Within r2SCAN+rVV10 with HSE06 band edges, interstitial Si in Tl2SiS3 (P-1) (remark: further charges may be stable) is found to have a (3+/4+) CTL above the VBM of 0.36 eV, a (3+/4+) CTL below the CBM of 2.28 eV, a (2+/3+) CTL above the VBM of 0.58 eV, a (2+/3+) CTL below the CBM of 2.06 eV, a (+/2+) CTL above the VBM of 1.14 eV and a (+/2+) CTL below the CBM of 1.50 eV. ordered In1.75Ga0.25O3 (C2/c, #15) was studied in r²SCAN, where its E above hull equals 19 meV/atom, its atomisation energy per atom equals 4.55 eV atom⁻¹ and its density equals 6.98 g cm⁻³. A Tm(Ca) center in CaZrGeO5 (P-1, #2) (defect formation energy minimized over growth conditions) was studied in r2SCAN with HSE06 band edges (remark: further charges may be stable), where its midgap formation energy equals 0.22 eV. Within r2SCAN with HSE06 band edges, Pt vacancy in PtIn6Ge2O9 (Fm-3m) (in the growth that favours it most) is found to have a formation energy (charge -4, Fermi level at VBM) of 12.81 eV.